compound & space group & case & theory & remark & result \\
\hline
barium chromium niobium oxide Ba2CrNbO6 & Fm-3m, no. 225 & Co dopant on a Cr site (Co(Cr)), 1 out of 4 & HSE06 & not the ground state; doubtful & calculated largest energy gap near the Fermi level 1.431 eV \\
ordered Cd0.8Zn0.2S0.2Te0.8(11-20) & R3m, no. 160 & 8.9-Å-thick slab & vdW-DF2 & - & electron affinity χ 4.43 eV \\
CaTiIr2Ge & I-4m2 & neutral Ir vacancy, 25-atom cell, from the pure elements & optB88-vdW & doubtful: it includes the strain energy of another functional's geometry & E_form 2.21 eV \\
cesium strontium cadmium arsenide Cs2SrCdAs2 & P-4m2, no. 115 & Ra dopant on a Cs site (Ra(Cs)), 1 out of 8 & HSE06 & - & calculated largest energy gap near the Fermi level 0.890 eV; calculated highest occupied to lowest unoccupied eigenvalue gap 0.000 eV \\
Ag2 Cu1 Sb1 Te4 & I-42m, no. 121 & Zn dopant on a Cu site (Zn(Cu)), 1 out of 5 & GGA-PBEsol & - & DOS within ~0.4 eV of EF 0.447 states/eV per atom \\
Mn2Ge & - & (10-10) film, about 14 Å thick, with Ni for the outermost Mn & BEEF-vdW & - & WF 4.95 eV \\
ordered WAl0.5Ga0.5Se4 & Cm, no. 8 & - & revTPSS & - & volume 21.3 Å³/atom \\
As5 Ga5 In1 P1 & Pm, no. 6 & neutral vacancy on the Ga sublattice (V(Ga)) (site 2 of 5), 24-site supercell, all Δμ = 0 relative to the elemental phases & HSE06 & doubtful: it includes the strain energy of another functional's geometry & E_form 4.17 eV \\
Br2 Cs1 F1 Sn1(010) & P21/m, no. 11 & 6.6-Å-thick slab & HSE06 & - & average nearest-neighbor distance 2.571 Å; slab thickness d between the centres of the outermost atoms 6.274 Å; shortest interatomic distance d_min 2.014 Å \\
intermetallic Sr3Ag8In3 & C2/m, no. 12 & - & TM & - & DOS within ~0.4 eV of EF 0.465 states/eV per atom \\
scandium hafnium titanium antimonide ScHfTi2Sb2 & I4mm, no. 107 & - & GGA-PBEsol & - & formation energy from the elements -0.66 eV/atom \\
orthorhombic SrCuO2 & - & Sb dopant on a Cu site (Sb(Cu)), 1 out of 8 & BEEF-vdW & doubtful: it includes the strain energy of another functional's geometry & ΔE_sub -0.35 eV \\